First-principles data

Formula; Symmetry; Case; Method; Result
(10-11) RaCd2Sb2 surface; P-3m1, trigonal; 11.1 Å film; HISS+SOC; calculated band gap 1.06 eV
(100) Ti2RuCoSi2 surface; Pmn21, orthorhombic; 5.7 Å film; DFT-r2SCAN; "mean distance to the nearest neighbour 2.381 Å; distance between the film's outermost nuclei 4.049 Å; shortest distance between two atoms 2.258 Å"